rVV10 gives Ti2TeSe5 in Pm a volume of 23.7 Å³/atom.
DFT-r2SCAN gives NaLiGeF6 in P312 a static permittivity of 4.7.
LDA+SOC predicts that Mg4Rh3Ir in R-3m has a calculated band gap of 0.00 eV.
r2SCAN+D3(BJ) gives lithium tetrafluoroaurate in I4/mcm an energy of formation of -1.87 eV/atom.